Computed values

PBEsol gives MgRhN [P42/mmc] an atomic volume of 13.2 Å³/atom.

r2SCAN+D3(BJ)-ATM predicts that ordered K0.5Rb1.5BrClF2 [Amm2] has a CBM effective mass of 1.47 mₑ.

r2SCAN predicts that wurtzite zinc oxide [P63mc] (sheared by +2.25% between the [0001] and [1-100] axes) has a strain energy of 0.737 meV per atom and a tangential stress of 0.872 GPa.

PBEsol gives HfTi2 [P6/mmm] (remark: without LO-TO splitting) a highest phonon wavenumber at q = 0 (without LO–TO splitting) of 181 1/cm.

r2SCAN gives RuCo8 [I4/mmm] a net spin moment of 1.84 μB/atom.

r2SCAN gives ordered Ge2.5Si0.5C [R3m] a lowest zone-center optical phonon frequency (negative if imaginary) of 66.49 1/cm.

PBEsol gives SrThF6 [R-3] a lowest zone-center optical phonon frequency (negative if imaginary) of 31.04 1/cm, an average high-frequency dielectric constant of 1.873, a polarization-averaged long-wavelength refractive index of 1.369 and a signed birefringence (nε − nω) of 0.000.

r2SCAN predicts that TiMoN [P4/mmm] has a (ρλ)_ab of 5.536 10⁻¹⁶ Ω m² and a (ρλ)_c of 8.257 10⁻¹⁶ Ω m².

PBEsol predicts that Mg4NiRh [Cmmm] (-1% biaxial strain in the (010) plane) has a calculated bandgap energy of 0.00 eV.

LDA predicts that CaTiTeO6 [P312] has a calculated min. direct gap of 2.791 eV.

rVV10 predicts that WOI4 [I4/m] has an atomic volume of 31.4 Å³/atom.

PBEsol predicts that CuHg2GaSe4 [I-4] has a Hill shear modulus of 20.69 GPa, an isotropic Young's modulus in the Voigt–Reuss–Hill (VRH) scheme of 55.67 GPa, an elastic stiffness c11 of 77.46 GPa, an elastic stiffness c12 of 52.47 GPa, an elastic stiffness c13 of 51.69 GPa and an elastic stiffness c33 of 73.49 GPa.

HSE06 predicts that Li2ZnGeTe4 [I-4] has a calculated min. direct gap of 2.131 eV and a direction-averaged hole mass mh (harmonic mean) of 0.356 mₑ.

PBEsol predicts that RbLiCdS2 [I-4m2] has a polarization-averaged long-wavelength refractive index of 2.149.

PBEsol predicts that ordered Mg0.4Cd0.2Zn0.4O [Imm2] (remark: doubtful) has a direction-averaged hole mass mh (harmonic mean) of 0.832 mₑ.

HSE06 predicts that LaNiB2 [Amm2] has a ΔEf of -0.24 eV/atom.